DFT results

RuO2 (space group P42/mnm), neutral O vacancy, 24-atom cell, O-rich; DFT-r2SCAN (remark: doubtful: it includes the strain energy of another functional's geometry); formation enthalpy 3.93 eV
AlRuZr₄C₂(11-20) (space group P-6m2, #187), 6.5 Å slab; DFT (LDA) (remark: doubtful); density of states N(E) averaged over approximately E_F ± 0.2 eV 0.627 states/eV per atom
La2In (space group Pnma), (010) surface, 11.1 Å film; HSEsol; density of states N(E) averaged over approximately E_F ± 0.2 eV 1.122 states/eV per atom
MoTi₂HfN₄ (space group P-3m1, #164); DFT-r2SCAN; density of states N(E) averaged over approximately E_F ± 0.4 eV 0.448 states/eV per atom
Ca₄PAsBr₂ (space group P2/m, #10), Va_{Ca}[0] center (next to 1 As, 3 Br and 2 P), supercell of 32 atoms; GW (G0W0 from r²SCAN); calculated maximum bandgap in the neighbourhood of the Fermi energy 1.624 eV; calculated HOMO-LUMO gap 1.016 eV
aluminum diboride (AlB₂) (space group P6/mmm, #191), (11-20) surface, 6.0 Å slab; SevenNet-0 (machine-learned potential); surface energy per unit area 1.42 J/m²
PdMnTe (space group R3m, #160), Cd_{Mn} center, 1 out of 8; DFT-r2SCAN; density of states N(E) averaged over approximately E_F ± 0.4 eV 0.104 states/eV per atom; spin polarization ratio near the Fermi energy -3.22 %; net spin magnetisation per cell 4.995 μB; maximum local spin moment 4.303 μB
SnRbCl₂I(001) (space group P2₁/m, #11), 8.2 Å slab; DFT-HSE06; CBM depth below vacuum 2.65 eV